DFT results

fluorinated m-HfO2(001) with 7.6 bridging F/nm², F atom (in F5Mo; bonded to Mo; F-Mo 1.85 Å) of reacted MoF6 (split into F5Mo (on Hf and O) and F (on Hf)), 0.95 nm⁻² coverage by PBEsol ΔSCF on r2SCAN+rVV10 geometries (remark: not checked against measurements; one of several forms of this termination; the surface is metastable, as it has a lower form; other products may be lower; less sure, as electrons probably drifted into a level that the hole pulls down) → F 1s XPS chemical shift referenced to the F atom bonded to Mo in the free MoF6 molecule -2.24 eV
clean bixbyite In2O3(111) surface, F atom (bonded to C; one of 6 alike) of intact adsorbed hexafluoroacetylacetone (enol), 0.56 nm⁻² coverage by HSE06 ΔSCF on r2SCAN+rVV10 geometries (remark: not checked against measurements) → core-level F 1s binding-energy shift relative to F bonded to C in gaseous Hhfac, a mean over 6 such atoms -1.67 eV
bare monoclinic ZrO2(-111), F atom (bonded to C; one of 2 alike) of intact adsorbed CHF3, coverage 0.75 per nm² by r2SCAN ΔSCF on r2SCAN+rVV10 geometries (remark: not checked against measurements) → F 1s XPS chemical shift referenced to the F atom bonded to C in the free CHF3 molecule -0.46 eV, initial-state component of the F 1s binding energy shift with respect to F bound to C in gaseous CHF3 0.72 eV, F 1s core-level shift minus its initial-state part, relative to F bonded to C in gas-phase CHF3 -1.18 eV
Mo(110)-(2×1) with 0.5 ML of O in threefold hollow sites, F atom (bonded to C; one of 3 alike) of intact adsorbed hexafluorobutadiene, 0.89 nm⁻² coverage by RPBE ΔSCF on r2SCAN+rVV10 geometries (remark: not checked against measurements; a bond of the surface opens) → ΔE_B(F 1s) + Φ(adsorbate-free surface), relative to the average over 3 F bonded to C in gaseous C4F6 -3.03 eV
clean (010) surface of β-Ga2O3, F atom (in C5HF6O2; bonded to C; F-C 1.35 Å; one of 3 alike) of reacted hexafluoroacetylacetone (enol) (split into C5HF6O2 (on Ga and O) and H (on O)), 0.73 nm⁻² coverage by r2SCAN ΔSCF on r2SCAN+rVV10 geometries (remark: not checked against measurements; the surface is metastable, as it has a lower form; other products may be lower) → core-level F 1s binding-energy shift (relative to F bonded to C in gaseous Hhfac, F-C 1.35 Å) -1.11 eV, initial-state part of the F 1s shift (relative to F bonded to C in gaseous Hhfac, F-C 1.35 Å) -0.15 eV, final-state (screening) part of the F 1s shift (relative to F bonded to C in gaseous Hhfac, F-C 1.35 Å) -0.96 eV
wurtzite BeO, substitutional F impurity at the O site complexed with interstitial H (F_O–H_i), charge -2, atom: F with 3 Be at 1.46 to 1.75 Å, part of the defect by r2SCAN ΔSCF (remark: such values missed their lab check, which had only other elements) → F 1s XPS chemical shift vs. F on the O site (q = +1) -3.99 eV, initial-state term of ΔE_B(F 1s) (reference: F on the O site, defect charge +1) -4.12 eV, core-hole screening contribution to the F 1s binding-energy shift with respect to substitutional F_O with charge +1 0.13 eV
clean (10-10) surface of GaN, F atom (bonded to Xe, and to Ga of the surface) of intact adsorbed XeF2, 1.01 nm⁻² coverage by PBEsol ΔSCF on r2SCAN+rVV10 geometries (remark: not checked against measurements; at best metastable, as a reacted form is lower; less sure, as electrons probably drifted into a level that the hole pulls down) → F 1s XPS chemical shift referenced to the F atom bonded to Xe in the free XeF2 molecule -1.86 eV
rutile GeO2, substitutional F impurity at the O site complexed with a substitutional Si impurity at the Ge site (F_O–Si_Ge), charge +1, atom: F with 2 Ge at 2.01 Å, 1 Si at 2.10 Å and 5 O at 2.42 to 2.58 Å, part of the defect by r2SCAN ΔSCF (remark: such values missed their lab check, which had only other elements) → F 1s XPS chemical shift vs. F on the O site (q = +1) -0.17 eV, initial-state term of ΔE_B(F 1s) (reference: F on the O site, defect charge +1) -0.18 eV, core-hole screening contribution to the F 1s binding-energy shift with respect to substitutional F_O with charge +1 0.01 eV
4H-SiC, substitutional As impurity at the Si site complexed with a substitutional F impurity at the C site (As_Si–F_C), 4H polytype, charge 0, on the Si site with 4 C at 1.89 to 1.90 Å and the C site with 4 Si at 1.89 Å, atom: F with 2 Si at 1.63 to 1.91 Å, part of the defect by r2SCAN ΔSCF (remark: such values missed their lab check, which had only other elements) → F 1s XPS chemical shift vs. F on the C site (q = +1) -1.13 eV, initial-state term of ΔE_B(F 1s) (reference: F on the C site, defect charge +1) -1.33 eV, core-hole screening contribution to the F 1s binding-energy shift with respect to substitutional F_C with charge +1 0.20 eV
amorphous SiO2 surface at a coverage of 4.1 OH per nm², F atom (in a molecule with no bond to the surface; bonded to Si; accepting an H bond from O) of intact adsorbed SiMe3F, 0.69 nm⁻² coverage by PBEsol ΔSCF on r2SCAN+rVV10 geometries (remark: not checked against measurements; one small patch, and a learned potential made the glass; the surface is metastable, as it has a lower form) → core-level F 1s binding-energy shift (relative to F bonded to Si in gaseous SiMe3F) -0.24 eV
clean (110) surface of tantalum, F atom (bonded to 3 Ta of the surface; one of 3 alike) of reacted ClF3 (split into Cl (on Ta) and 3 × F (on Ta)), 0.81 nm⁻² coverage by r2SCAN ΔSCF on r2SCAN+rVV10 geometries (remark: not checked against measurements; other products may be lower) → ΔE_B(F 1s) + Φ(adsorbate-free surface), relative to the average over 3 F bonded to Cl in gaseous ClF3 -2.81 eV, initial-state part of the F 1s shift (relative to F bonded to Cl in gaseous ClF3, a mean over 3 such atoms, after adding the adsorbate-free surface's work function) 0.13 eV, final-state (screening) part of the F 1s shift (relative to F bonded to Cl in gaseous ClF3, a mean over 3 such atoms, after adding the adsorbate-free surface's work function) -2.94 eV
clean (0001) surface of β-Si3N4, F atom (bonded to C; F-C 1.33 Å; one of 6 alike) of intact adsorbed octafluorocyclobutane, 0.67 nm⁻² coverage by r2SCAN ΔSCF on r2SCAN+rVV10 geometries (remark: not checked against measurements; the surface is metastable, as it has a lower form; at best metastable, as a reacted form is lower; less sure, as electrons probably drifted into a level that the hole pulls down) → F 1s XPS chemical shift referenced to the F atom bonded to C in the free C4F8 molecule -0.14 eV, F 1s core-level shift minus its initial-state part, relative to F bonded to C in gas-phase C4F8 -0.82 eV
clean (10-10) surface of AlN, F atom (bonded to C, and to Al of the surface) of intact adsorbed hexafluorobutadiene, 1.08 nm⁻² coverage by PBEsol ΔSCF on r2SCAN+rVV10 geometries (remark: not checked against measurements; at best metastable, as a reacted form is lower) → F 1s BE relative to that of F bound to C in C4F6 vapor (1.35 Å from the adjacent heavy atom) -0.84 eV
clean (0001) surface of ruthenium, F atom (bonded to C; F-C 1.38 Å; one of 2 alike) of intact adsorbed hexafluorobutadiene, 0.99 nm⁻² coverage by r2SCAN ΔSCF on r2SCAN+rVV10 geometries (remark: not checked against measurements) → ΔE_B(F 1s) + Φ(adsorbate-free surface), relative to the average over 2 F bonded to C in gaseous C4F6 -4.21 eV, initial-state part of the F 1s shift (relative to F bonded to C in gaseous C4F6, a mean over 2 such atoms, after adding the adsorbate-free surface's work function) -1.35 eV, final-state (screening) part of the F 1s shift (relative to F bonded to C in gaseous C4F6, a mean over 2 such atoms, after adding the adsorbate-free surface's work function) -2.86 eV
pristine CoSi2(111) terminated by a complete Si–Co–Si triple layer, F atom (bonded to C; F-C 1.37 Å; one of 4 alike) of intact adsorbed hexafluorobutadiene, 0.91 nm⁻² coverage by r2SCAN ΔSCF on r2SCAN+rVV10 geometries (remark: not checked against measurements; at best metastable, as a reacted form is lower) → E_B(F 1s) plus adsorbate-free surface work function, minus E_B of F bonded to C in gaseous C4F6 (F–C 1.31 Å) -3.62 eV, initial-state part of the F 1s shift (relative to F bonded to C in gaseous C4F6, F-C 1.31 Å, after adding the adsorbate-free surface's work function) -1.24 eV, final-state (screening) part of the F 1s shift (relative to F bonded to C in gaseous C4F6, F-C 1.31 Å, after adding the adsorbate-free surface's work function) -2.38 eV
hydroxylated α-Al2O3(0001) surface with 15.3 bridging OH groups per nm², F atom (bonded to Ta; accepting an H bond from O; one of 5 alike) of intact adsorbed TaF5, 0.73 nm⁻² coverage by PBEsol ΔSCF on r2SCAN+rVV10 geometries (remark: not checked against measurements; a bond of the surface opens) → F 1s CLS relative to gas-phase TaF5 (F bonded to Ta, averaged over 5 atoms) -2.91 eV
adsorbate-free wurtzite-type ZnO(10-10), F atom (bonded to Mo, and to Zn of the surface; one of 3 alike) of intact adsorbed MoF6, 0.75 nm⁻² coverage by HSE06 ΔSCF on r2SCAN+rVV10 geometries (remark: not checked against measurements; at best metastable, as a reacted form is lower; a bond of the surface opens) → F 1s XPS chemical shift referenced to the F atom bonded to Mo in the free MoF6 molecule -3.35 eV
clean anatase TiO2(101) surface, F atom (bonded to Ti of the surface) of reacted ClF3 (split into ClF2 (on O) and F (on Ti)), 0.86 nm⁻² coverage by r2SCAN ΔSCF on r2SCAN+rVV10 geometries (remark: not checked against measurements; other products may be lower) → F 1s CLS relative to gas-phase ClF3 (F bonded to Cl, averaged over 3 atoms) -3.78 eV, initial-state F 1s core-level shift vs. F bonded to Cl in gas-phase ClF3, averaged over 3 such atoms -1.83 eV, fluorine 1s shift, final-state (screening) part, relative to F bonded to Cl in gaseous ClF3, averaged over 3 such atoms -1.95 eV
cubic Sc2O3 (space group Ia-3, no. 206), substitutional F impurity at the O site complexed with a substitutional Mg impurity at the Sc site (F_O–Mg_Sc), charge 0, on the Sc site with 6 O at 2.12 Å, atom: F with 3 Sc at 2.17 to 2.28 Å, 1 Mg at 2.20 Å and 5 O at 2.68 to 2.76 Å, part of the defect by r2SCAN ΔSCF (remark: such values missed their lab check, which had only other elements) → F 1s XPS chemical shift vs. F on the O site (q = +1) -0.45 eV, initial-state term of ΔE_B(F 1s) (reference: F on the O site, defect charge +1) -0.51 eV, core-hole screening contribution to the F 1s binding-energy shift with respect to substitutional F_O with charge +1 0.06 eV
clean (110) surface of tungsten, F atom (bonded to C, and to W of the surface) of intact adsorbed hexafluoroacetylacetone (enol), 0.88 nm⁻² coverage by RPBE ΔSCF on r2SCAN+rVV10 geometries (remark: not checked against measurements) → core-level F 1s binding-energy shift (relative to F bonded to C in gaseous Hhfac, a mean over 3 such atoms, after adding the adsorbate-free surface's work function) -2.45 eV
ZrHfO4 (space group Pc, no. 7), substitutional F impurity at the O site complexed with a substitutional Sc impurity at the Hf site (F_O–Sc_Hf), polar orthorhombic phase, Hf and Zr in alternate (001) planes, charge -2, on the O site with 2 Zr at 2.04 to 2.16 Å and 1 Hf at 2.13 Å, atom: F with 2 Zr at 2.20 to 2.25 Å, 1 Sc at 2.27 Å and 6 O at 2.53 to 2.83 Å, part of the defect by r2SCAN ΔSCF (remark: such values missed their lab check, which had only other elements) → F 1s XPS chemical shift vs. F on the O site (q = +1) -0.96 eV, initial-state term of ΔE_B(F 1s) (reference: F on the O site, defect charge +1) -0.87 eV, core-hole screening contribution to the F 1s binding-energy shift with respect to substitutional F_O with charge +1 -0.09 eV
bare Cu(100), F atom (bonded to 2 Cu of the surface; one of 2 alike) of reacted NF3 (split into FN (on Cu) and 2 × F (on Cu)), coverage 0.99 per nm² by r2SCAN ΔSCF on r2SCAN+rVV10 geometries (remark: not checked against measurements; other products may be lower) → F 1s binding energy shift relative to F bonded to N in gas-phase NF3 (work function of the adsorbate-free surface added) -7.41 eV, F 1s BE shift, initial-state part (adsorbate-free surface WF added, reference: F bonded to N in gas-phase NF3) -3.72 eV, electronic relaxation part of the work-function-corrected fluorine 1s XPS shift vs. F attached to N in NF3 vapour (Φ of the adsorbate-free surface added) -3.69 eV
clean (111) surface of palladium, F atom (bonded to 3 Pd of the surface) of the adsorbed product of the step WF6 → WF5* + F*, 0.95 nm⁻² coverage by RPBE ΔSCF on r2SCAN+rVV10 geometries (remark: not checked against measurements; the product may have lower forms) → F 1s binding energy shift relative to F bonded to W in gas-phase WF6 (work function of the adsorbate-free surface added) -6.06 eV